Within r2SCAN, titanium in copper is found to have a composition dependence of the stacking fault energy ∂γ_SFE/∂c of 0.781 mJ/m² per at.%, a solute-free stacking fault energy of 51.1 mJ/m² and a volume misfit of the solute atom of 5.16 Å^3.